r2SCAN predicts that Ti4Mo2C3Sb3 in C2/c has a resistivity–mean free path product along the worst axis of 24.3 ×10⁻¹⁶ Ω m².